When [RuO(C3H2O4)(H2O)3] in water (octahedral, triplet, ligand bound by 2 carboxyl O; ligand, in any protonation state: malonate) is calculated with B3LYP-D4/C-PCM with no outer waters, the length of the O–H bond to the most positive H atom is 0.973 Å, the vibrational ZPE is 351.7 kJ/mol and the ligancy of Ru is 6.
We ran B3LYP-D4/C-PCM with no outer waters on [Bi(C2O4)2(H2O)3]− in water (distorted pentagonal bipyramidal, singlet, ligand bound by 4 carboxyl O; ligand, in any protonation state: oxalate) and found that its length of the O–H bond to the most positive H atom is 0.971 Å, its vibrational ZPE is 319.6 kJ/mol and its ligancy of Bi is 7.
When aqueous [Ge(C3H2O4)(H2O)] (trigonal pyramidal, singlet, ligand bound by 2 carboxyl O; ligand, in any protonation state: malonate) is calculated with B3LYP-D4/C-PCM with no outer waters, the length of the O–H bond to the most positive H atom is 0.975 Å, the vibrational ZPE is 208.2 kJ/mol and the ligancy of Ge is 3.
When the aqueous [Ni(C3H4N2)2(OH)(H2O)3]⁺ ion (octahedral, triplet, ligand bound by 2 ring N, protonated at ring N ×2; ligand, in any protonation state: pyrazole) is calculated with B3LYP-D4/C-PCM with no outer waters, the length of the O–H bond to the most positive H atom is 0.971 Å, the vibrational ZPE is 608.1 kJ/mol and the ligancy of Ni is 6.
When aqueous-phase [Ce(C6H5O3)(H2O)6]2+ (dodecahedral, doublet, ligand bound by 1 carbonyl O and 1 phenolic O; ligand, in any protonation state: maltolate) is calculated with B3LYP-D4/C-PCM with no outer waters, the length of the O–H bond to the most positive H atom is 0.970 Å, the vibrational ZPE is 635.1 kJ/mol and the ligancy of Ce is 8.
We ran B3LYP-D4/C-PCM with no outer waters on the [Ca(C2H4O7P2)(H2O)5]²⁻ dianion in the aqueous phase (pentagonal bipyramidal, singlet, ligand bound by 2 phosphoryl O, protonated at alcohol O; ligand, in any protonation state: 1-hydroxyethane-1,1-diphosphonate) and found that its length of the O–H bond to the most positive H atom is 0.969 Å, its vibrational ZPE is 538.4 kJ/mol and its ligancy of Ca is 7.
We ran B3LYP-D4/C-PCM with no outer waters on [Zr(C7H5O2)(OH)3(H2O)2] in water (distorted octahedral, singlet, ligand bound by 1 carboxyl O; ligand, in any protonation state: benzoate) and found that its length of the O–H bond to the most positive H atom is 0.971 Å, its vibrational ZPE is 495.5 kJ/mol and its ligancy of Zr is 6.
We ran B3LYP-D4/C-PCM with no outer waters on the aqueous [Cu(C6H5N3)2(H2O)]⁺ ion (T-shaped, singlet, ligand bound by 2 ring N, protonated at ring N ×2; ligand, in any protonation state: benzotriazole) and found that its length of the O–H bond to the most positive H atom is 0.970 Å, its vibrational ZPE is 632.3 kJ/mol and its ligancy of Cu is 3.
When [Ce(C10H13N2O8)(H2O)2] in water (distorted dodecahedral, doublet, ligand bound by 2 amine N and 4 carboxyl O, protonated at carboxyl O; ligand, in any protonation state: ethylenediaminetetraacetate) is calculated with B3LYP-D4/C-PCM with no outer waters, the length of the O–H bond to the most positive H atom is 0.978 Å, the vibrational ZPE is 774.3 kJ/mol and the ligancy of Ce is 8.
We ran B3LYP-D4/C-PCM with no outer waters on the aqueous [Cu(C6H5O3)(H2O)4]⁺ ion (octahedral, doublet, ligand bound by 1 carbonyl O and 1 phenolic O; ligand, in any protonation state: maltolate) and found that its length of the O–H bond to the most positive H atom is 0.972 Å, its vibrational ZPE is 519.6 kJ/mol and its ligancy of Cu is 6.
When the aqueous [Mn(SO4)(H2O)5]⁺ ion (octahedral, quintet, ligand bound by 1 sulfuryl O; ligand, in any protonation state: sulfate) is calculated with B3LYP-D4/C-PCM with no outer waters, the length of the O–H bond to the most positive H atom is 0.975 Å, the vibrational ZPE is 374.1 kJ/mol and the ligancy of Mn is 6.
We ran B3LYP-D4/C-PCM with no outer waters on aqueous [Cu(NO3)3(H2O)2]⁻ (square pyramidal, doublet, ligand bound by 3 O; ligand, in any protonation state: nitrate) and found that its length of the O–H bond to the most positive H atom is 0.971 Å, its vibrational ZPE is 255.1 kJ/mol and its ligancy of Cu is 5.
When [TeO(H2PO4)2(OH)3]− in water (octahedral, singlet, ligand bound by 2 phosphoryl O, protonated at phosphoryl O ×4; ligand, in any protonation state: phosphate) is calculated with B3LYP-D4/C-PCM with no outer waters, the length of the O–H bond to the most positive H atom is 0.974 Å, the vibrational ZPE is 317.4 kJ/mol and the ligancy of Te is 6.
When aqueous [La(SO4)(OH)(H2O)6] (distorted dodecahedral, singlet, ligand bound by 1 sulfuryl O; ligand, in any protonation state: sulfate) is calculated with B3LYP-D4/C-PCM with no outer waters, the length of the O–H bond to the most positive H atom is 0.971 Å, the vibrational ZPE is 451.7 kJ/mol and the ligancy of La is 8.
We ran B3LYP-D4/C-PCM with no outer waters on [Ru(C5H7O2)(OH)3(H2O)] in water (octahedral, triplet, ligand bound by 2 carbonyl O; ligand, in any protonation state: acetylacetonate) and found that its length of the O–H bond to the most positive H atom is 0.973 Å, its vibrational ZPE is 466.1 kJ/mol and its ligancy of Ru is 6.
We ran B3LYP-D4/C-PCM with no outer waters on aqueous [Zr(C6H5O)(OH)3(H2O)2] (distorted octahedral, singlet, ligand bound by 1 phenolic O; ligand, in any protonation state: phenolate) and found that its length of the O–H bond to the most positive H atom is 0.970 Å, its vibrational ZPE is 466.2 kJ/mol and its ligancy of Zr is 6.